Calculated properties

* Al3 Au2 Ca2 Mg1 (space group Cm): r2SCAN meta-GGA absorption of a small sphere in water (400 to 700 nm) 15 μm²/μm³, absorption of a small sphere in water (700 to 1350 nm) 7.0 μm²/μm³
* Au1 Ir1 La1 Sn2 (space group P2_1/m): r2SCAN meta-GGA absorption of a small sphere in water (400 to 700 nm) 20 μm²/μm³, absorption of a small sphere in water (700 to 1350 nm) 6.8 μm²/μm³
* Mg3 Sn3 Zn1 (space group Cmmm): r2SCAN meta-GGA absorption of a small sphere in water (400 to 700 nm) 14 μm²/μm³, absorption of a small sphere in water (700 to 1350 nm) 2.0 μm²/μm³
* Au1 Cu5 Ge2 (space group I4/mmm): r2SCAN meta-GGA absorption of a small sphere in water (400 to 700 nm) 23 μm²/μm³, absorption of a small sphere in water (700 to 1350 nm) 1.8 μm²/μm³
* Ba3 Ga2 Ge4 (space group C2/m): r2SCAN meta-GGA absorption of a small sphere in water (400 to 700 nm) 11 μm²/μm³, absorption of a small sphere in water (700 to 1350 nm) 8.0 μm²/μm³
* C1 Fe2 Mn1 Ta1 (space group P4/mmm): r2SCAN meta-GGA absorption of a small sphere in water (400 to 700 nm) 8.5 μm²/μm³, absorption of a small sphere in water (700 to 1350 nm) 3.0 μm²/μm³
* Ag1 Te3 Y4 (space group Cmmm): r²SCAN+rVV10 absorption of a small sphere in water (400 to 700 nm) 22 μm²/μm³, absorption of a small sphere in water (700 to 1350 nm) 11 μm²/μm³
* Hf1 La3 P4 (space group Cmmm): r2SCAN meta-GGA absorption of a small sphere in water (400 to 700 nm) 11 μm²/μm³, absorption of a small sphere in water (700 to 1350 nm) 5.8 μm²/μm³